Simulation summary

cubic gallium arsenide (GaAs) in F-43m, Be replacing Ga at the As-core Frank partial of vacancy type, partial with b = 1/3⟨111⟩ bounding a (111) stacking fault, ξ ∥ ⟨110⟩, lowest-energy core of those found, 1 defect per 16.0 Å of line length by r²SCAN (remark: this method missed its lab check in Si; includes the potential of a charged line, which depends on the cell) => dislocation binding energy of the defect with charge -1, positive if attractive 0.04 eV
supported Bi_6 cluster on bare β-phase Si3N4(0001), before reaction with the surface by rev-vdW-DF2 (remark: the same calculation in r2SCAN+rVV10 missed its lab check; a larger cell may hold a lower, longer shape; the surface is metastable, as it has a lower form) => energy change on going from the flat-lying to the heaped or upright form 1.54 eV
monoclinic HfO2(-111) hydroxylated to 2.3 bridged and 2.3 terminal OH groups/nm², adsorbed product of the step O-H* + O-MoO2Cl* → (O)2MoO2* + HCl (earlier: MoO2Cl2 binds at O-H and loses Cl as HCl), coverage = 0.76/nm2 by r2SCAN on r2SCAN+rVV10 geometries (remark: the product may have lower forms) => adsorbate-induced vacuum level shift relative to the adsorbate-free surface 0.66 eV
cubic ZnS, point defect Sr_Zn by HSE (remark: not converged with the cell's size; the host's gap may be too narrow) => (+/0) donor level above the valence band 0.16 eV, donor ionization energy (+/0) 3.22 eV
Ni(111) (clean surface), Cl atom (bonded to 3 Ni of the surface) of the adsorbed product of the step MoCl5 → MoCl4* + Cl*, coverage = 1.20/nm2 by PBEsol ΔSCF on r2SCAN+rVV10 geometries (remark: its lab check passed, but had no case like this; the product may have lower forms) => Cl 2p3/2 core-level binding energy (CLBE, Fermi-level reference, aligned to one measured peak) 198.51 eV
bond-breaking step (CH3)2NNH2* → CH3N(CH2)NH2* + hydrogen adatom on ruthenium (0001) with a preadsorbed CH2CHCHCH2 density of 2.0 nm⁻², simulation cell of 1.02 nm² in the surface plane by harmonic transition-state theory on RPBE//rev-vdW-DF2 (remark: may be too fast, as any rise to the separated fragments isn't counted; the reactant is unbound in this method, so this means little) => log10 of the forward rate coefficient in s⁻¹ at 200 °C 6.0, log10 of the forward rate coefficient in s⁻¹ at 300 °C 7.2, log10 of the forward rate coefficient in s⁻¹ at 400 °C 8.0
wurtzite AlN alloyed with Mg and Ti at 16.7% and 16.7% of the cation sites, respectively, (0001) film biaxially strained by +1%, one Al32Mg8Ti8N48 SQS, P reversal in 48 f.u., lowest path found, path unconstrained by HSE06 on r2SCAN+rVV10 geometries => calculated bandgap energy (at the transition state) 2.86 eV
cubic Y2O3 in Ia-3, point defect Sn_Y, charge 0, spin 1/2, on the Y site with 6 O at a mean 2.28 Å, about S6 symmetry, nucleus: O with 3 Y at 2.26 to 2.33 Å and 1 Sn at 2.27 Å, 2.27 Å from the atom with the most spin, mean of 6 alike by HSE (remark: this charge is never the stable one) => a_iso(¹⁷O) -74.1 MHz, ¹⁷O anisotropic HFCC A_aniso (A∥ = A_iso + 2A_aniso) -11.3 MHz, nuclear quadrupole coupling constant of ¹⁷O -3.09 MHz, η 0.14, ∫(ρ↑ − ρ↓) dV over the atom's Voronoi cell 0.085 electrons, PAW-sphere s spin population of the atom 0.009 electrons
surface vacancy V_Si on Mo/Si-terminated MoSi2(103) (C11b structure), ideal truncation of the bulk crystal by PBEsol + transition-state theory with r2SCAN vibrations (remark: the same calculation in r2SCAN missed its lab check on pure metals' adatoms; this ideal face wouldn't be stable in equilibrium; may not be converged with the cell's size) => decimal logarithm of the thickness-weighted surface mass diffusivity δD in cm³/s at 100 °C, across [010], in the stoichiometric crystal -54.1, decimal logarithm of the thickness-weighted surface mass diffusivity δD in cm³/s at 300 °C, across [010], in the stoichiometric crystal -38.3, decimal logarithm of the thickness-weighted surface mass diffusivity δD in cm³/s at 400 °C, across [010], in the stoichiometric crystal -33.9
sigma-9 (114)[1-10] symmetric tilt grain boundary in bcc Mo containing Bi, on the most open Mo site of the GB, 1 solute/0.84 nm² by r²SCAN (remark: this method missed its lab check) => E_seg relative to a substitutional site in bulk Mo (negative if bound) -1.97 eV
fluorinated rutile SnO2(110) slab with 9.3 surface F per nm², reaction Sn(Me2amd)2* + 2 F* → Sn vacancy + SnF2(Me2amd)2(g) (Me2amd = N,N'-dimethylacetamidinate) at a top Sn atom (originally bonded to 5 O and 1 F), lateral cell area of 1.29 nm² by RPBE//r2SCAN+rVV10 (remark: not checked against measurements; a state may be metastable; sensitive to the slab's thickness) => energy to desorb the etch product -0.66 eV
3/4-ML Cl-covered GaN(0001) (ML = one Cl per top Ga), reaction Ga(acac)* + Cl* + Hacac(g) → Ga(acac)2* + HCl(g) at a top Ga atom (originally bonded to 3 N and 2 Cl), lateral cell area of 1.05 nm² by ωB97M-V//r2SCAN+rVV10 (remark: not checked against measurements; a state may be metastable; the polar slab has an unscreened field) => ligand uptake energy (negative = exothermic) 2.80 eV